First-principles data

Within G0W0@ωB97X-D3(BJ)//ωB97X-D3(BJ), gaseous TiF2(OH)2 (name: difluorodihydroxotitanium) (remark: not checked against measurements) is found to have an electron binding energy of occupied level 1, numbered downward from the highest with degenerate levels taken together of 12.7 eV, an electron binding energy of occupied level 2, numbered downward from the highest with degenerate levels taken together of 13.1 eV, an electron binding energy of occupied level 3, numbered downward from the highest with degenerate levels taken together of 13.5 eV, an electron binding energy of occupied level 4, numbered downward from the highest with degenerate levels taken together of 14.6 eV, an electron binding energy of occupied level 5, numbered downward from the highest with degenerate levels taken together of 15.2 eV and an electron binding energy of occupied level 6, numbered downward from the highest with degenerate levels taken together of 15.7 eV.
gaseous SbCl2I (name: dichloroiodoantimony) was studied in G0W0@ωB97X-D3(BJ)//ωB97X-D3(BJ), where its electron binding energy of occupied level 1, numbered downward from the highest with degenerate levels taken together equals 10.0 eV.